## Ce3K3S8Zr in #166
r2SCAN+rVV10 shifted to the HSE06 gap results
theoretical energy difference ΔE (absorption onset minus band gap): 0.13 eV
optical absorption edge at 10 μm⁻¹ (direct transitions only): 5.04 eV
direct-transition absorption coefficient α(589 nm): 0.00 per μm
theoretical maximum power conversion efficiency of a 0.5 μm thick solar cell from direct absorption: 7.3 %

## Nb12PtSn3 in Pmmm
DFT (r2SCAN) results
Pt-site Vzz: -3.67 ×10²¹ V/m²
η of the EFG at Pt: 0.69

## FeRh3 in #139
r2SCAN with spin–orbit coupling results
Fe orbital magnetic moment (spin quantization axis along a): 0.061 μB
local orbital moment on Fe with [0 1 −0.32] as the spin quantisation axis: 0.059 μB

## As4La2Pd3Ti in #115
r2SCAN with spin–orbit coupling results
MAE per unit volume: -0.093 MJ/m³
anisotropy energy E_ani: -0.12 meV per magnetic atom